Computed values

Compound & Symmetry & Functional & Calculated direct gap Eg,dir [eV] \\
\hline
ordered Cd₀.₄Zn₀.₆Se & I4̄m2 & HSE06 hybrid DFT & 1.843 \\
HfCdF₆ & Fm3̄m & rev-vdW-DF2 & 5.893 \\